DFT results

DLPNO-CCSD(T)/CBS//B3LYP-D4 plus ωB97M-V/SMD solvation with no outer waters gives the reaction of [Pt(H2O)4]²⁺ with C2H3O2⁻ in water to give [Pt(C2H3O2)(H2O)3]⁺ and H2O (ligand, in any protonation state: acetate) (remark: the same calculation in ωB97M-V/SMD missed its lab check; the method's mean absolute error on like measurements is 9.5 log units) a log10 K_assoc at T = 25 °C of 16.5.